We ran r2SCAN+rVV10 on the etch step (*Si)Ge(OH)3 + H2O(g) + H2O(g) → *SiH + Ge(OH)4(g) + H2O(g) (H2O breaking the last Ge-Si back bond, with a second H2O as the proton's relay; once the site has reacted with 2 H2O) on H-covered Si0.5Ge0.5(100) surface (2×1, 1 H on each dimer atom) (Ge center with bond distances of 1.78, 1.79 and 1.80 Å to O and 2.39 Å to Si before reaction, 2.39 Å bond cleaved, 1.22 nm² simulation cell) (remark: not checked against measurements; may include the relief of strain in an etched pit; one random arrangement of the alloy) and found that its reaction energy from separated reactants to separated products is 0.14 eV, its energy change on forming the adsorbed products from the separated reactants is -0.82 eV and its total desorption energy of the two gaseous products is 0.96 eV.